FeMnZrP₂ (I4̄m2) by r²SCAN => number of 4d electrons per zirconium atom in filled states 3.1, occupied Zr 4d band centre relative to E_F -3.20 eV, number of 3d electrons per manganese atom in filled states 6.2, occupied Mn 3d band centre relative to E_F -2.02 eV, number of 3d electrons per iron atom in filled states 7.1, occupied Fe 3d band centre relative to E_F -2.15 eV
LaCa₂BaTe₄ (P2/m) by r2SCAN+rVV10 => average QTAIM atomic volume of Ba 27.7 Å³, average QTAIM atomic volume of Ca 15.1 Å³, average QTAIM atomic volume of La 25.6 Å³, average QTAIM atomic volume of Te 48.6 Å³